Calculated properties

Sc6Ir5Zn in Immm by r²SCAN => width of the energy range where the principal components of Re ε differ in sign 0.00 eV, absorptive part ε$_{2}$ of the interband dielectric function averaged from 800 to 2500 nm 57
tetragonal La$_{5}$Ag in P4/mmm, tetragonal by r²SCAN => width of the energy range where the principal components of Re ε differ in sign 0.00 eV, absorptive part ε$_{2}$ of the interband dielectric function averaged from 800 to 2500 nm 45
Zr4AuN2 in Cmcm by r²SCAN => width of the energy range where the principal components of Re ε differ in sign 0.00 eV, absorptive part ε$_{2}$ of the interband dielectric function averaged from 800 to 2500 nm 36
La5Bi4Te in Immm by r2SCAN+rVV10 => width of the energy range where the principal components of Re ε differ in sign 0.00 eV, absorptive part ε$_{2}$ of the interband dielectric function averaged from 800 to 2500 nm 2.7